Calculated properties

crystal	symmetry	system	functional	result
ZrMnSi2	Pmn21	-	DFT-LDA	density of states within about 0.2 eV of the Fermi level 0.478 states/eV per atom; spin polarisation near the Fermi level 43.58 %; largest spin moment on one atom 0.991 μB
α-NaAlO2	R-3m	-1.2% biaxial strain in the (0001) plane	HSE06@PBE	calculated smallest direct gap 6.597 eV